Task: estimate the r2SCAN+D3(BJ) result for selenium replacing oxygen (Se_{O}) in O1-NiO2 (site fraction 1/18) (remark: doubtful).
Answer: cell parameter along the c axis 4.700 Å and change in average atomic volume 9.007 %

Task: estimate the r2SCAN result for hafnium replacing calcium (Hf_{Ca}) in Ca2Pt7GaSi3 in #119 (site fraction 1/4).
Answer: cell parameter along the c axis 27.39 Å, avg. dopant–NN distance (14 neighbors) 3.070 Å and change in average atomic volume -1.381 %

Q: What does r2SCAN give for Al substituting for Zn (site 1 of 3) in Sr2Pd3CuZn4 in P-4m2 (12.5% Al) (remark: doubtful)?
A: The cell parameter along the c axis is 10.37 Å.

Task: estimate the r2SCAN+D3(BJ) result for Si substituting for Ga (site 3 of 8) in Ga8Se5S3 in P3m1 (12.5% Si) (remark: doubtful).
Answer: cell parameter along the c axis 31.56 Å

Q: What does HSE06 give for antimony replacing vanadium (Sb_{V}) in tetragonal scheelite BiVO4 (site fraction 1/4)?
A: The cell parameter along the c axis is 11.60 Å, the avg. dopant–NN distance (4 neighbors) is 1.921 Å and the change in average atomic volume is 4.046 %.

Q: What does r2SCAN give for lutetium replacing titanium (Lu_{Ti}) in tetragonal PbTiO3 (site fraction 1/8) (remark: doubtful)?
A: The cell parameter along the c axis is 4.554 Å and the change in average atomic volume is 2.408 %.

Q: What does r2SCAN give for S substituting for F (4-fold site) in CsPb2F5 in I4/mmm (1 in 20)?
A: The cell parameter along the c axis is 14.32 Å, the avg. dopant–NN distance (2 neighbors) is 2.629 Å and the change in average atomic volume is 4.337 %.

Q: What does HSE06 give for bismuth replacing germanium (Bi_{Ge}) in alpha-quartz GeO2 (site fraction 1/9)?
A: The cell parameter along the c axis is 5.739 Å, the avg. dopant–NN distance (4 neighbors) is 2.083 Å and the change in average atomic volume is 5.412 %.